{"formula": "Ba2ZrSe2S2", "sg": "I4/mmm", "xc": "the study of doping limits (r²SCAN, against HSE06's band edges)", "p-type pinning energy relative to the VBM [eV]": 0.22, "E_CBM − E_pin for n-type doping [eV]": -1.34}
{"formula": "Mg24Zn7GeO32", "sg": "Pm-3m", "xc": "r²SCAN", "atomic volume [Å³ per atom]": 9.6}
{"formula": "Ca2Rh2In", "sg": "C2/c", "case": "(11-1) surface", "xc": "RPBE", "remark": "on (11−1), next to Ca and Rh", "RPBE energy barrier for N2 dissociation from the molecularly adsorbed state [eV]": 2.39, "dissociative adsorption barrier of gas-phase N2 (RPBE) [eV]": 1.66, "RPBE energy of N2 fragments coadsorbed on neighboring sites [eV]": 0.18, "ETS for N2 dissociation in RPBE [eV]": 1.66}
{"formula": "rock-salt ScBi", "sg": "Fm-3m", "xc": "r²SCAN+rVV10", "rigidity modulus [GPa]": 38, "modulus of elasticity [GPa]": 95}
{"formula": "RbCdSF", "sg": "P63mc", "xc": "r²SCAN+rVV10", "theoretical energy gap [eV]": 2.34}
{"formula": "BaPt", "sg": "P63/mmc", "xc": "r²SCAN", "net spin moment [μB per atom]": 0.00}
{"formula": "Na2Pt3P", "sg": "P4332", "case": "(110) surface", "xc": "RPBE", "RPBE adsorption energy of OH [eV]": -0.84}
{"formula": "KZr4N5", "sg": "R-3m", "xc": "r²SCAN+rVV10", "atomic volume [Å³ per atom]": 13.2}